With r2SCAN+U, we obtain for MnPdSeO6 (space group P-31c) an energy of formation of -1.02 eV/atom.

Calculations on the Bi5HgNa6(132) surface (space group Cmmm, no. 65) with r2SCAN meta-GGA yield a work function of 3.51 eV.